According to EAM (force field), FePtNi2 (Imma) has a G_Hill of 59.74 GPa, a modulus of elasticity (Hill average) of 162.2 GPa, a Poisson's ratio (Hill) of 0.357, a polycrystalline P-wave velocity of 4.524 km/s, a transverse elastic wave velocity in the polycrystal of 2.132 km/s and a θ_D^el of 315.3 K.